compound & symmetry & system & method & remark & ballistic-limit G/W (chemical potential shift Δμ = -0.2 eV) [G₀/nm] & ballistic-limit G/W (chemical potential shift Δμ = -0.1 eV) [G₀/nm] & ballistic-limit G/W (chemical potential shift Δμ = +0.1 eV) [G₀/nm] & ballistic-limit G/W (chemical potential shift Δμ = +0.2 eV) [G₀/nm] \\
\hline
PdSi & Pnma & unsupported 1.12-nm-thick nanosheet with (100) faces, made, 16 atomic planes, Si termination top and bottom, bulk-truncated d12(Si–Pd) = 0.97 Å, 300 K, I ∥ [001] & PBEsol on rescaled r²SCAN geometries & not checked against measurements & 3.63 & 4.48 & 6.25 & 6.67 \\